DFT-r2SCAN predicts that tetragonal Al4Ga3CuCa2 (space group P-4m2) has a lattice constant a of 4.177 Å and a lattice constant c of 11.01 Å.